With r2SCAN meta-GGA, we obtain for K2MgF4 in I4/mmm a calculated density of 2.88 g/cm3, a decomposition energy ΔE_d (compound minus competing phases) of -3 meV/atom and an E_coh per atom of 4.39 eV per atom. Experiment gives it a density of 2.88 g/cm³ (pycnometry). Calculations on Ni6InSb in P-6m2 with r2SCAN meta-GGA yield a calculated density of 9.75 g/cm3, a decomposition energy ΔE_d (compound minus competing phases) of 31 meV/atom, an E_coh per atom of 4.20 eV per atom and an electronic DOS g(E_F) of 0.56 per eV per atom. Calculations on K2Zn3S4 in Ibam with r2SCAN meta-GGA yield a calculated density of 3.26 g/cm3, a decomposition energy ΔE_d (compound minus competing phases) of -4 meV/atom and an E_coh per atom of 3.14 eV per atom. Calculations on CsNb2S4 in Pmm2 with r2SCAN meta-GGA yield a calculated density of 4.26 g/cm3, a decomposition energy ΔE_d (compound minus competing phases) of -34 meV/atom, an E_coh per atom of 5.08 eV per atom and an electronic DOS g(E_F) of 0.37 per eV per atom. With r2SCAN meta-GGA, we obtain for Ti2Ta4Al2C5 in R-3m a calculated density of 9.58 g/cm3, a decomposition energy ΔE_d (compound minus competing phases) of 55 meV/atom, an E_coh per atom of 7.36 eV per atom and an electronic DOS g(E_F) of 0.30 per eV per atom. Calculations on PbInO2Cl in I4mm with rev-vdW-DF2 yield a calculated density of 6.98 g/cm3 and a decomposition energy ΔE_d (compound minus competing phases) of 218 meV/atom. Calculations on NdNiSi2 in Cmcm with r2SCAN meta-GGA yield a calculated density of 6.27 g/cm3, a decomposition energy ΔE_d (compound minus competing phases) of -33 meV/atom and an electronic DOS g(E_F) of 0.42 per eV per atom. With r2SCAN meta-GGA, we obtain for Pd8P in P4/nmm a calculated density of 10.89 g/cm3, a decomposition energy ΔE_d (compound minus competing phases) of 14 meV/atom, an E_coh per atom of 4.26 eV per atom and an electronic DOS g(E_F) of 0.85 per eV per atom. Calculations on hexagonal yttrium orthoaluminate with r2SCAN+rVV10 yield a calculated density of 4.66 g/cm3 and an E_coh per atom of 6.90 eV per atom. When YAlO3 (Pnma) is measured, the density is 5.37 g/cm³ (298 K, Ce-activated). With r2SCAN meta-GGA, we obtain for Sr3GaP3 in Cmce a calculated density of 3.77 g/cm3, a decomposition energy ΔE_d (compound minus competing phases) of -50 meV/atom and an E_coh per atom of 3.81 eV per atom. With r2SCAN+rVV10, we obtain for MgTaO2N in P2_1/m a calculated density of 7.37 g/cm3 and an E_coh per atom of 6.50 eV per atom. With r2SCAN meta-GGA, we obtain for NaLi2Au in Fm-3m a calculated density of 5.46 g/cm3, a decomposition energy ΔE_d (compound minus competing phases) of 47 meV/atom, an E_coh per atom of 2.21 eV per atom and an electronic DOS g(E_F) of 0.30 per eV per atom. With r2SCAN meta-GGA, we obtain for LuUO4 in P4/mmm a calculated density of 10.72 g/cm3, an E_coh per atom of 7.26 eV per atom and an electronic DOS g(E_F) of 0.16 per eV per atom. Calculations on SrZnSi in P63/mmc with r2SCAN meta-GGA yield a calculated density of 4.21 g/cm3, a decomposition energy ΔE_d (compound minus competing phases) of -59 meV/atom, an E_coh per atom of 3.16 eV per atom and an electronic DOS g(E_F) of 0.17 per eV per atom. Experimentally, SrZnSi (P63/mmc) has a density of 4.13 g/cm³ (Ni2In type, direct density measurement). Calculations on LuOsSi in Pnma with r2SCAN meta-GGA yield a calculated density of 12.72 g/cm3, a decomposition energy ΔE_d (compound minus competing phases) of 2 meV/atom, an E_coh per atom of 6.44 eV per atom and an electronic DOS g(E_F) of 0.82 per eV per atom. Calculations on NbIrPt in Imm2 with r2SCAN meta-GGA yield a calculated density of 17.02 g/cm3, a decomposition energy ΔE_d (compound minus competing phases) of 141 meV/atom, an E_coh per atom of 6.99 eV per atom and an electronic DOS g(E_F) of 0.73 per eV per atom. Calculations on LaNiGe in P-6m2 with r2SCAN meta-GGA yield a calculated density of 7.03 g/cm3, an E_coh per atom of 4.90 eV per atom and an electronic DOS g(E_F) of 0.866 per eV per atom. Calculations on calcium chloride hydroxide in P6_3mc with r2SCAN+rVV10 yield a calculated density of 2.46 g/cm3, a decomposition energy ΔE_d (compound minus competing phases) of -65 meV/atom and an E_coh per atom of 4.58 eV per atom. With r2SCAN meta-GGA, we obtain for Ba3Pd2Tl in P-3m1 a calculated density of 7.22 g/cm3, a decomposition energy ΔE_d (compound minus competing phases) of 147 meV/atom, an E_coh per atom of 3.16 eV per atom and an electronic DOS g(E_F) of 0.89 per eV per atom. With r2SCAN+rVV10, we obtain for quartz-type gallium orthoarsenate a calculated density of 4.34 g/cm3 and an E_coh per atom of 4.60 eV per atom. Experiment gives it a density of 4.2 g/cm³ (hexagonal, calculated from X-ray cell). With r2SCAN meta-GGA, we obtain for YSiBr in P4/nmm a calculated density of 4.52 g/cm3, a decomposition energy ΔE_d (compound minus competing phases) of 110 meV/atom, an E_coh per atom of 4.64 eV per atom and an electronic DOS g(E_F) of 0.26 per eV per atom. Calculations on LaNiSi in Pnma (without spin polarization) with r2SCAN meta-GGA yield a calculated density of 6.73 g/cm3, an E_coh per atom of 5.09 eV per atom and an electronic DOS g(E_F) of 0.591 per eV per atom. With r2SCAN meta-GGA, we obtain for TlHf5N4 in R-3m a calculated density of 13.98 g/cm3, a decomposition energy ΔE_d (compound minus competing phases) of 64 meV/atom, an E_coh per atom of 6.81 eV per atom and an electronic DOS g(E_F) of 0.35 per eV per atom. With r2SCAN meta-GGA, we obtain for Ca2PtGe in Amm2 a calculated density of 5.81 g/cm3, a decomposition energy ΔE_d (compound minus competing phases) of 71 meV/atom, an E_coh per atom of 4.29 eV per atom and an electronic DOS g(E_F) of 0.53 per eV per atom.